orthorhombic cadmium diarsenide (CdAs2) (Pna2_1, orthorhombic), carriers: holes / a thermal average over PBEsol's bands (fitted to HSE06's, with spin-orbit coupling) / valence-band conductivity effective mass based on HSE06 bands 0.735 mₑ
tetragonal Nb13ZrN (P4/nmm, tetragonal) / r2SCAN meta-GGA / ρ 8.39 g/cm3 / E_hull (compound itself excluded from the hull) 10 meV atom⁻¹ / cohesive energy (E_coh) 6.52 eV per atom / density of states at the Fermi level 1.15 per eV per atom
trigonal Ge2N3H (P-3, trigonal) / r2SCAN meta-GGA / calculated electronic band gap 3.11 eV
orthorhombic Cr7Rb6Te10 (Amm2, orthorhombic), temperature: 300 / r2SCAN meta-GGA / four-phonon (4ph) share of scattering among the phonons responsible for heat transport at 300 K from the Peierls–Boltzmann equation in r2SCAN 19.0 % / phonon mean free path at which the normalized cumulative κL reaches 0.5 (BTE with r2SCAN, T = 300 K) 5.1 nm
erbium nickelate perovskite (P2_1/c, monoclinic) / r²SCAN+U / ρ 8.78 g/cm3 / E_hull (compound itself excluded from the hull) -21 meV atom⁻¹
monoclinic Fe2BiGdO6 (Pm, monoclinic), (010) surface plane / r2SCAN meta-GGA / specific surface energy 0.65 J m⁻²
C49 zirconium disilicide / phonons alone in r²SCAN, at 300 K / electron mean free path λ at 300 K (r2SCAN) 15.1 nm
cubic Ga2KF6 (F-43m, cubic) / r2SCAN meta-GGA / magnetic moment per atom 0.00 μ_B/atom
trigonal LiSAF (LiSrAlF6) (P-31c, trigonal) / r2SCAN meta-GGA / magnetic moment per atom 0.00 μ_B/atom
orthorhombic CuHfSi (Pnma, orthorhombic), (001) surface plane / r2SCAN meta-GGA / specific surface energy 2.07 J m⁻²
trigonal Pr3Ge2Br (P-3m1, trigonal) / r²SCAN+rVV10 / ρ 6.10 g/cm3 / E_hull (compound itself excluded from the hull) 39 meV atom⁻¹ / density of states at the Fermi level 0.16 per eV per atom
tetragonal ZnHgMgP2 (I4_1/acd, tetragonal) / HSE06 hybrid DFT / calculated electronic band gap 1.18 eV